Computed values

Task: estimate the r²SCAN result for an additional H atom in a-Ta4N (in one cell, at the highest saddle of the easiest endless path, with nearby atoms Ta 1.79, Ta 1.92, Ta 1.98, N 2.04 Å away, without zero-point energy) (remark: not checked against measurements; for H in metallic glasses such barriers are mostly above the measured ones; a learned potential made the glass).
Answer: activation energy of permeation (per atom, from H2 gas) 0.13 eV and activation energy of diffusion 0.73 eV

Q: What does r²SCAN give for an additional C atom in a-Ir45Ta55 (in one cell, at the highest saddle of the easiest endless path, with nearby atoms Ir 1.99, Ta 2.07, Ta 2.22, Ta 2.24, Ta 2.45 Å away, without zero-point energy) (remark: not checked against measurements; for H in metallic glasses such barriers are mostly above the measured ones; a learned potential made the glass)?
A: The activation energy of permeation (per atom, from diamond) is 1.15 eV and the activation energy of diffusion is 2.05 eV.

Q: What does PBEsol on rescaled r2SCAN geometries give for an additional F atom in a-Cu50Ta50 (in one cell, at the highest saddle of the easiest endless path, with nearby atoms Cu 2.04, Ta 2.07, Ta 2.17, Cu 2.25 Å away, without zero-point energy) (remark: not checked against measurements; for H in metallic glasses such barriers are mostly above the measured ones; a learned potential made the glass)?
A: The activation energy of permeation (per atom, from F2 gas) is -0.72 eV and the activation energy of diffusion is 1.70 eV.

Q: What does PBEsol on rescaled r2SCAN geometries give for an extra O atom in amorphous Ta39Al14N47 (mean over cells, without zero-point energy) (remark: not checked against measurements; a lower path may have been missed; an unconverged hop may be higher; for H in metallic glasses such barriers are mostly above the measured ones; a learned potential made the glass)?
A: The activation energy of permeation (per atom, from triplet O2 gas) is -2.12 eV.